## molybdic anhydride (Pna2_1, No. 33), wavelength: 193
HSE06 with independent particles results
HSE06 absorption coefficient at 193 nm: 108.46 per μm
electronic dielectric constant ε_∞ (HSE06, IPA): 5.16
HSE06 Abbe number: 15.4
experiment: MoO3 (Pnma): electronic permittivity 5.7

## PrNdTe2 (P-3m1)
r2SCAN+rVV10 results
ΔH_f: -1.7 eV atom⁻¹

## TiOSe (I4/m, No. 87), temperature: 300
Boltzmann equation in r2SCAN+rVV10 results
mean fractional phonon linewidth at room temperature from r²SCAN Boltzmann transport calculations: 5.20 %
wave-like tunneling fraction of the lattice thermal conductivity at room temperature from the Boltzmann transport equation with r2SCAN: 12.00 %

## TlGaO2 (C2, No. 5)
DD-RSH-CAM with spin-orbit coupling results
calculated DD-RSH-CAM direct–fundamental gap difference E_g,dir − E_g: 0.23 eV

## Tl7Bi5 (Cm, No. 8)
r2SCAN+rVV10 results
mean linear thermal expansion coefficient at room temperature within the full quasi-harmonic approximation (r2SCAN): 27.4 ppm/°C
fraction of the positive contribution to thermal expansion canceled by modes with negative Grüneisen parameters at room temperature (r2SCAN): 4 %
adiabatic temperature change with pressure dT_ad/dP (300 K, r2SCAN with dispersion): 14.3 K/GPa

## FeAuO2 (P4_2/mcm, No. 132)
r2SCAN+U results
largest site-resolved magnetic moment: 3.76 μ_B
saturation magnetisation μ_0M_s: 0.00 T
FM stabilisation energy against the most favourable competing order: -40 meV per magnetic atom

## Cs2HgGe2 (C2/m, No. 12)
HSE06 results
calculated minimum direct band gap: 0.65 eV

## LiGaCr4O8 (F-43m, No. 216)
r2SCAN+U results
atomic volume: 10 Å³/atom

## Sc3HfN4 (P63/mmc)
r2SCAN results
calculated E_gap: 0.0 eV

## ordered Cs2Te1.5S1.5 (P1, No. 1)
r2SCAN results
ε_∞ (r2SCAN): 5.25

## HfNS (P-3m1, No. 164)
HSE06 results
calculated E_gap: 0.7 eV

## Co6Al5Ge (Cmmm, No. 65)
r2SCAN results
largest site-resolved magnetic moment: 0.71 μ_B
saturation magnetisation μ_0M_s: 0.00 T
absolute value of the spin polarization at E_F: 0.00 %
FM stabilisation energy against the most favourable competing order: -26 meV per magnetic atom

## Mg3ZnTi4O12 (R3), temperature: 300
HSE06 results
c-axis κ_l at room temperature obtained by solving the BTE at the HSE06 level: 5.79 W/m-K

## manganous fluoride (Pa-3, No. 205), temperature: 300
Boltzmann equation in r2SCAN results
mean relative phonon linewidth at room temperature (r2SCAN): 5.1 %
r2SCAN coherence fraction κ_C/(κ_P + κ_C) at room temperature: 19 %

## CdGaAlSiAs4 (I-4, No. 82), (1 0 2) facet
r2SCAN results
surface formation energy: 0.7 J m⁻²

## Cs2CdGeSe4 (C2/c, No. 15), temperature: 300
r2SCAN+rVV10 results
c-axis lattice thermal conductivity at room temperature from the Boltzmann transport equation with r2SCAN: 0.24 W/m-K